Calculated properties

According to r2SCAN, Hf3SnO8 (space group P2) has a Hf 5d electron count per atom (filled states) of 1.6, a hafnium 5d band centre (filled states only, valence band top at zero) of -2.97 eV, a Sn 5s electron count per atom (filled states) of 0.6, a tin 5s band centre (filled states only, valence band top at zero) of -6.09 eV, a Sn 5p electron count per atom (filled states) of 0.9 and a tin 5p band centre (filled states only, valence band top at zero) of -3.70 eV.
According to r2SCAN, tetragonal Au1 Ba1 Ga1 Zn2 (space group I4mm) has a bare conduction-electron plasma energy Ep of 4.18 eV, a minimum unscreened plasma energy over polarizations of 4.09 eV, a position of the lowest plasmon resonance of 10.31 eV, a Q_LSP (−ε′/ε″) at 633 nm of 0.27, an absorptance averaged over the solar spectrum in the opaque limit of 36 % and a visible light transmission (VLT) through a 10 nm film of 21 %.
At the r²SCAN shifted to the HSE06 gap level, K4P2O6·4H2O (space group Cc) shows an E_onset (direct absorption, α = 1/μm) of 6.32 eV, a computed E_onset − Eg of 0.31 eV, an E_onset (direct absorption, α = 10/μm) of 7.67 eV, an α at 589 nm (direct transitions only) of 0.00 per μm and an ideal solar conversion efficiency of a 0.5 micron thick PV cell without phonon-assisted absorption of 0.0 %.
At the r2SCAN level, rhombohedral Mo6 Se8 Y1 (space group R-3) shows an ωp of 1.24 eV, an rms Fermi velocity ⟨v_F²⟩^(1/2) of 1.52 ×10⁵ m/s, a product of resistivity and mean free path of 51.9 ×10⁻¹⁶ Ω m², a minimum plasma frequency of 0.85 eV, a largest principal plasma frequency of 1.78 eV and a ρ × λ (best axis) of 25.6 ×10⁻¹⁶ Ω m².
According to r²SCAN+rVV10, C10H16N2O3S4 (space group C2/c) has a N 2p electron count per atom (filled states) of 2.9, a nitrogen 2p band centre (filled states only, valence band top at zero) of -7.22 eV, a S 3p electron count per atom (filled states) of 4.1 and a sulfur 3p band centre (filled states only, valence band top at zero) of -2.80 eV.
According to r2SCAN, monoclinic As4 Fe2 Hf2 Pd2 Zr1 (space group Pm) has a nearest-neighbour bond length d(Fe–As) of 2.45 angstrom, a minimum Fe–Fe interatomic distance of 2.47 angstrom, a nearest-neighbour bond length d(Pd–As) of 2.48 angstrom, a nearest-neighbour bond length d(Hf–As) of 2.59 angstrom and a nearest-neighbour bond length d(Zr–As) of 2.73 angstrom.
At the HSE06 level, TbCuSi (space group P63/mmc) (remark: 4f levels left out) shows a computed bandgap of 0.0 eV.
At the r2SCAN level, CaRh3P2 (space group C2/m) shows an average volume per atom of 15 Å³/atom.
At the r2SCAN level, tetragonal In1 Mg2 Nb1 Rh4 (space group P4/mmm) shows an average volume per atom of 15 Å³/atom.
According to r2SCAN, Ca3Pt8Cu (space group R3m) has a Re(ε) at 633 nm of -7.1 and an imaginary permittivity ε″ at 633 nm of 17.
At the r²SCAN+rVV10 level, monoclinic Au2 Br6 Cu1 (space group P2_1/c) shows a Cu-site Vzz of -9.05 ×10²¹ V/m², an EFG asymmetry parameter η at the Cu site of 0.03, an unsigned quadrupole coupling constant (QCC) of Cu of 48.1 MHz and a highest pure quadrupole resonance frequency of copper of 24.1 MHz.
At the r²SCAN+SOC level, trigonal F6 Pb1 Zn2 (space group P-31m) shows a valence-band spin splitting of 0.00 meV, a coefficient α of the SOC-induced valence-band spin splitting of 0.00 eV Å, a conduction-band spin splitting of 0.00 meV and a conduction-band spin-splitting constant α of 0.00 eV Å.
At the r²SCAN+U level, orthorhombic K1 Mn1 O5 Y2 (space group Immm) shows a nearest-neighbour bond length d(Mn–O) of 1.84 angstrom, a nearest-neighbour bond length d(Y–O) of 2.23 angstrom and a nearest-neighbour bond length d(K–O) of 2.92 angstrom.
At the r2SCAN level, monoclinic C3 Fe2 Sc2 (space group C2/m) shows a mean atoms-in-molecules (AIM) charge on Sc of 1.69 e, a mean atoms-in-molecules (AIM) charge on Fe of 0.64 e and a mean atoms-in-molecules (AIM) charge on C of -1.55 e.
According to r²SCAN+rVV10, monoclinic Ge1 La4 S2 Te1 (space group P2/m) has an ωp of 3.24 eV, an rms Fermi velocity ⟨v_F²⟩^(1/2) of 5.40 ×10⁵ m/s, a product of resistivity and mean free path of 26.7 ×10⁻¹⁶ Ω m², a minimum plasma frequency of 2.91 eV, a largest principal plasma frequency of 3.63 eV and a ρ × λ (best axis) of 22.4 ×10⁻¹⁶ Ω m².
According to r2SCAN, SrIrGa6 (space group P4/mmm) has a CIELAB lightness L* of 80, an a* of 4, a colour coordinate b* of 7 and a C* value in CIELAB color space of 8.
According to r2SCAN, tetragonal Ga1 In2 Ru2 (space group P4/mbm) has a mean atoms-in-molecules (AIM) basin volume for Ru of 18.4 Å^3, a mean atoms-in-molecules (AIM) basin volume for In of 17.5 Å^3 and a mean atoms-in-molecules (AIM) basin volume for Ga of 14.9 Å^3.
At the r2SCAN level, TiPd4Zn2In (space group P4/mmm) shows an imaginary part of the dielectric constant due to interband transitions at 0.5 eV of 44, an imaginary part of the dielectric constant due to interband transitions at 0.75 eV of 32, an imaginary part of the dielectric constant due to interband transitions at 1 eV of 21, an imaginary part of the dielectric constant due to interband transitions at 1.25 eV of 20, an imaginary part of the dielectric constant due to interband transitions at 1.5 eV of 17 and an imaginary part of the dielectric constant due to interband transitions at 2 eV of 23.
According to r²SCAN+rVV10, C7H6AgF3N4O3S (space group P21) has a computed bandgap of 3.8 eV.
At the r2SCAN level, monoclinic tungsten diphosphide shows a C44 of 120 GPa, a C55 of 133 GPa, a C66 of 122 GPa, a C15 of -18.5 GPa, a C25 of -4.9 GPa and a C35 of 13.8 GPa.
According to r2SCAN, orthorhombic Ga2 La2 Pd3 (space group Cmcm) has a CIELAB lightness L* of 75, an a* of 3, a colour coordinate b* of 2 and a C* value in CIELAB color space of 3.
According to r2SCAN, MgAgAl (space group Imma) has a C11 of 150 GPa, a C12 of 30.3 GPa, a C13 of 60.2 GPa, a C22 of 164 GPa, a C23 of 57.1 GPa and a C33 of 132 GPa.
At the r2SCAN level, cubic Ag2 In1 Zr1 (space group Fm-3m) shows a reflectivity (450 nm) of 41 %, a reflectivity (550 nm) of 43 %, a reflectivity (633 nm) of 45 % and a reflectivity (650 nm) of 47 %.
At the HSE06 level, trigonal O9 Pu2 Rb3 Tl1 (space group P-3m1) shows a computed Eg (direct) of 1.81 eV.